First-principles data

monoclinic hafnium(IV) oxide, interstitial Li atom adjacent to Hf-site Ti, charge -1, spin 1, about C1 symmetry, nucleus: Li with 5 O at 1.88 to 2.14 Å, 1 Ti at 2.31 Å and 1 Hf at 2.67 Å, part of the defect, 2.31 Å from the atom with the most spin
functional: PBEsol on HSE06 geometries
⁷Li isotropic hyperfine coupling constant: 9.28 MHz
dipolar HFCC A_dip of ⁷Li (A∥ = A_iso + 2A_dip): 2.40 MHz
nuclear quadrupole coupling constant of lithium-7: -0.22 MHz
local spin population from Voronoi analysis: 0.049 electrons

InGaZnO₄ (indium gallium zinc oxide) [P2/m], Zn-site Li adjacent to a Ga-on-Zn antisite, Ga and Zn ordered in rows, charge +1, spin 1/2, about C1 symmetry, nucleus: Li with 4 O at 1.92 to 2.03 Å, part of the defect, 2.01 Å from the atom with the most spin
functional: r2SCAN on HSE06 geometries
⁷Li isotropic hyperfine coupling constant: -2.80 MHz
dipolar HFCC A_dip of ⁷Li (A∥ = A_iso + 2A_dip): 2.21 MHz
nuclear quadrupole coupling constant of lithium-7: -0.12 MHz
local spin population from Voronoi analysis: -0.005 electrons

monoclinic gallium sesquioxide, O-site S adjacent to Ga-site Li, charge +1, spin 1/2, on the Ga site with 4 O at a mean 1.84 Å and the O site with 3 Ga at a mean 1.91 Å, about C1 symmetry, nucleus: Li with 4 O at 1.79 to 2.22 Å, 1 S at 2.47 Å and 1 Ga at 2.50 Å, part of the defect, 2.47 Å from the atom with the most spin
functional: r2SCAN on HSE06 geometries
remark: this charge is never the stable one
⁷Li isotropic hyperfine coupling constant: -1.02 MHz
dipolar HFCC A_dip of ⁷Li (A∥ = A_iso + 2A_dip): 1.04 MHz
nuclear quadrupole coupling constant of lithium-7: 0.33 MHz
local spin population from Voronoi analysis: -0.001 electrons

AlN (aluminium nitride), Al-site Li adjacent to Al-site Ga, charge -1, spin 1/2, about Cs symmetry, nucleus: Li with 4 N at 1.95 to 2.36 Å, part of the defect, 2.36 Å from the atom with the most spin
functional: HSE
⁷Li isotropic hyperfine coupling constant: -7.21 MHz
dipolar HFCC A_dip of ⁷Li (A∥ = A_iso + 2A_dip): 2.62 MHz
nuclear quadrupole coupling constant of lithium-7: -0.41 MHz
asymmetry parameter η: 0.01
local spin population from Voronoi analysis: 0.018 electrons
local s-channel spin population (PAW-sphere projection): -0.001 electrons